Calculated properties

compound	space group	theory	mean distance d_avg of the 2 nearest atoms from the Zn site [Å]
Cl4K2Zn	C2/m, No. 12	GGA-PBEsol	2.348